Simulation summary

## gaseous chlorine monofluoride (ClF), Cl atom (bonded to F), isolated molecule
r2SCAN+rVV10 results
bonded Cl–F distance: 1.63 Å

## low-cristobalite SiO<sub>2</sub>(101) with surface Si–CH<sub>3</sub> species at an areal density of 4.9 nm⁻², Cl atom (in ClF, which has no bond to the surface; bonded to F) of reacted ClF3 (split into ClF (with no bond to the surface), CH3F (with CH3 from the slab, with no bond to the surface) and F (on Si)), coverage 0.61 × 10¹⁴ cm⁻²
r2SCAN+rVV10 results
remark: other products may be lower
bonded Cl–F distance: 1.64 Å
z coordinate relative to the highest non-hydrogen atom of the slab without adsorbate: 0.9 Å

## (-111)-oriented monoclinic HfO<sub>2</sub> after surface hydroxylation (2.3 × 10¹⁴ terminal and 2.3 × 10¹⁴ bridging OH groups/cm²), Cl atom (bonded to 2 F, and to O of the surface) of intact adsorbed ClF3, coverage 0.76 × 10¹⁴ cm⁻²
r2SCAN+rVV10 results
remark: partly dissociated, with a bond stretched by over 18%; at best metastable, as a reacted form is lower
bonded Cl–F distance: 1.76 Å
Cl–O bond length to the surface: 1.85 Å
z coordinate relative to the highest non-hydrogen atom of the slab without adsorbate: 0.7 Å